DFT results

We ran r2SCAN+U on LaCuNb2O7Br [P4/mmm] and found that its average La Bader charge is 2.20 e, its average Cu Bader charge is 1.15 e, its average Nb Bader charge is 2.87 e, its average O Bader charge is -1.22 e and its average Br Bader charge is -0.53 e.

We ran r²SCAN on CsCaCuF6 [Imma] and found that its average Cs Bader charge is 0.94 e, its average Ca Bader charge is 1.69 e, its average Cu Bader charge is 1.76 e and its average F Bader charge is -0.73 e.